Simulation summary

WC predicts that ordered Rb0.4K0.6Cl (space group C2/m) (+2.4% biaxial strain in the (010) plane) has a direction-averaged hole mass mh (harmonic mean) of 1.335 m_0, an energy relative to the unstrained structure of 3.647 meV per atom and a ⟨σ∥⟩ (tension positive) of 0.845 GPa.